First-principles data

* PdMgLa₂O₆ in P2₁/c: r2SCAN stiffness matrix element C46 -3.7 GPa
* CrSrAsO₆ in P312: r2SCAN+U electron effective mass in the ab plane 5.5 m_e, electron mass parallel to the c-axis 5.9 m_e
* Ba₃Se₂O₆Br₂ in C2/c: r2SCAN hole effective mass along the c axis 2.8 m_e, hole effective mass along a* 42 m_e
* C10H12CuN2O8S2 in P21/c: r2SCAN+rVV10 opposite-spin valence band edge below the VBM 0.07 eV, opposite-spin CBM relative to the overall CBM 1.36 eV
* GaPSe₄ in P2₁/c: r2SCAN+SOC energy separation of the spin-split valence bands 0.00 meV, spin-splitting coefficient αVB 0.00 eV Å, CB spin splitting 0.00 meV, spin-splitting strength α in the conduction band 0.00 eV Å
* Ba2GaGeAs in P21/m: r2SCAN+rVV10 average volume per atom 33.1 Å3/atom
* Y8AsP3Te3 in R-3m: r2SCAN+rVV10 interband imaginary permittivity ε″ at 3 eV 7.2, interband imaginary permittivity ε″ at 5 eV 9.0
* CaPt5 in P6/mmm: r2SCAN DOS(EF) (with SOC) 0.49 per eV per atom, cohesive energy including spin-orbit coupling 5.20 eV per atom
* PaInTl₂Cl₈ in P2/m: r2SCAN r2SCAN band gap before spin-orbit correction 0.95 eV
* Ga₄ZnRh₃Sr₂ in P-4m2: r2SCAN λ at the reflectance dip 550 nm, reflectivity at the dip wavelength 53 %
* Rb2Ce2ZrSe6 in C2/m: r2SCAN+rVV10 effective mass of electrons 1.20 m_e
* Mn₂Ba₃S₇ in I4/mmm: r2SCAN 5d-projected local density of states at the Fermi level per eV per barium atom 0.057, 3d-projected local density of states at the Fermi level per eV per manganese atom 0.15, 3p-projected local density of states at the Fermi level per eV per sulfur atom 0.57
* Ga₂Cu₂PtNi₂ in C2/m: r2SCAN mean Bader charge on nickel atoms -0.11 e, mean Bader charge on platinum atoms -0.97 e, mean Bader charge on copper atoms 0.07 e, mean Bader charge on gallium atoms 0.53 e
* Ga₆Mg₂Sc in P6/mmm: r2SCAN energy width ΔE of the hyperbolic window 0.00 eV, average interband dielectric loss factor ε″ over the 800–2500 nm band 55
* Ca2HfZrN4 in P2/m: r2SCAN effective mass of electrons 0.33 m_e
* ordered Ba₀.₅Sr₀.₅Cu in P-6m2: r2SCAN+rVV10 lightness (L*) 81, a* 4, colour coordinate b* 15, CIELAB chroma C* 16